Computed values

- In3GaTe4 [Pm]: r2SCAN+D3(BJ) CBM effective mass 0.12 m_e
- zirconium nitride Zr2N [#136], oxygen-on-nitrogen substitution (O_{N}), 1 of 8 replaced: LDA (remark: doubtful: it includes the strain energy of another functional's geometry) energy of substitution -1.53 eV